First-principles data

crystal  space group  system  functional  result
HfMoO$_5$  Pmn2$_1$  (100) face, d$_{slab}$ = 7.7 Å  GGA-PBEsol  mean nearest-neighbour distance 1.857 Å; z$_{max}$ − z$_{min}$ of the slab's atomic positions 8.016 Å; shortest interatomic distance 1.682 Å
TiNbO4  I-4m2  -  GGA-PBEsol  total magnetic moment per atom 0.09 Bohr magnetons per atom